RhGe (space group Pnma) by AM05 => DOS near EF (about ±0.4 eV) 0.441 states/eV per atom
β-TiCl3 (space group P63/mcm), Ru substituting for Ti, 1 in 6 by DFT-LDA (remark: doubtful) => DOS near EF (about ±0.4 eV) 0.525 states/eV per atom
orthorhombic Si8Ti3Zr (space group No. 38), neutral vacancy on the Si sublattice (next to 4 Si, 3 Ti and 1 Zr), 36-atom cell by r2SCAN meta-GGA => DOS near EF (about ±0.4 eV) 0.281 states/eV per atom
monoclinic Fe2MoNi2 (space group No. 12) by LAK (remark: doubtful) => DOS near EF (about ±0.4 eV) 0.781 states/eV per atom, degree of spin polarisation around EF -43.22 %, largest atomic spin magnetic moment 2.882 μ_B
C15 TaV2, W atom occupying a Ta lattice site, 1 in 8 by GGA-PBEsol (remark: doubtful) => DOS near EF (about ±0.4 eV) 0.904 states/eV per atom
orthorhombic Ge3Si5W4 (space group No. 38) by r²SCAN+SOC => DOS near EF (about ±0.4 eV) 0.151 states/eV per atom
monoclinic Co2MoNi2V (space group No. 5) by revPBE => DOS near EF (about ±0.4 eV) 1.214 states/eV per atom, ΔE_mix vs. C2/m VMoNi4 and C2/m VMoCo4 16.16 meV/atom
tetragonal S2ScSi2V (space group No. 99), In atom occupying a Si lattice site, 1 in 8 by GGA-PBE => DOS near EF (about ±0.4 eV) 0.470 states/eV per atom, degree of spin polarisation around EF 12.18 %, largest atomic spin magnetic moment 0.345 μ_B
Heusler VMn2Al (space group Fm-3m), Ga substituting for Al, 12.5% Ga by GGA-PBEsol (remark: doubtful) => DOS near EF (about ±0.4 eV) 0.692 states/eV per atom, total spin magnetic moment of the cell 15.83 μ_B, largest atomic spin magnetic moment 1.321 μ_B
trigonal NbS3TeW (space group No. 156), neutral vacancy on the S sublattice (site 3 of 3), 24-atom cell by PBE+D3(BJ) (remark: doubtful) => DOS near EF (about ±0.4 eV) 0.586 states/eV per atom
cubic Au4InY (space group No. 216) by GGA-PBEsol => DOS near EF (about ±0.4 eV) 0.239 states/eV per atom
Ti2CN (space group Pmmn), neutral H interstitial, 32-atom cell by r²SCAN+rVV10 => DOS near EF (about ±0.4 eV) 0.289 states/eV per atom
monoclinic CSi5 (space group No. 12) by DFT-LDA => DOS near EF (about ±0.4 eV) 0.076 states/eV per atom
cubic Ni2SiTa3 (space group No. 227), neutral vacancy on the Si sublattice, 24-atom cell by r2SCAN meta-GGA => DOS near EF (about ±0.4 eV) 0.802 states/eV per atom
monoclinic PtSe2Te2Ti (space group No. 6), neutral interstitial Ti, 24-atom cell by r²SCAN+rVV10 => DOS near EF (about ±0.4 eV) 0.323 states/eV per atom
ZrTaN2 (space group P-6m2), Hf substituting for Zr, 1 in 9 by GGA-PBE => DOS near EF (about ±0.4 eV) 0.355 states/eV per atom
Ni4InSb (space group P-6m2), neutral In-on-Sb antisite, 36-atom cell by r2SCAN meta-GGA => DOS near EF (about ±0.4 eV) 0.628 states/eV per atom
Y3AgAu2Mg3 (space group Amm2) by r2SCAN meta-GGA => DOS near EF (about ±0.4 eV) 0.779 states/eV per atom
Nb2W2SSe7 (space group P3m1), neutral Se vacancy (site 4 of 7), 48-atom cell by r2SCAN meta-GGA => DOS near EF (about ±0.4 eV) 0.309 states/eV per atom
CoPt2NiSi4 (space group Pm), Pd substituting for Ni, 1 in 4 by GGA-PBE => DOS near EF (about ±0.4 eV) 0.300 states/eV per atom
tetragonal LiPb4Rh (space group No. 97) by r2SCAN meta-GGA => DOS near EF (about ±0.4 eV) 0.448 states/eV per atom
niobium(IV) sulfide, neutral vacancy on the S sublattice in a sheet, 36-atom cell by GGA-PBE => DOS near EF (about ±0.4 eV) 0.399 states/eV per atom
tetragonal MoNTa (space group No. 129), C atom occupying a N lattice site, 1 in 8 by GGA-PBEsol => DOS near EF (about ±0.4 eV) 0.276 states/eV per atom
orthorhombic Cu5NiSn2 (space group No. 25), neutral vacancy on the Sn sublattice (site 1 of 2), 32-atom cell by GGA-PBE => DOS near EF (about ±0.4 eV) 0.401 states/eV per atom